Simulation summary

- a-InGaZnO₄ obtained at a quenching rate of 270 K ps⁻¹, In atom (bonded to 5 O; 3.73 Å from the defect) at an O vacancy (charge +2; the missing O was bonded to 3 In and 1 Ga; nearest metals In at 2.2 Å, In at 2.3 Å, Ga at 2.3 Å, In at 2.7 Å and In at 3.4 Å): HSE06 on r²SCAN geometries (remark: such values missed their lab check, which had only other elements; a learned potential made the glass; the structure isn't a minimum in HSE06) indium-115 quadrupolar coupling C_Q -227 MHz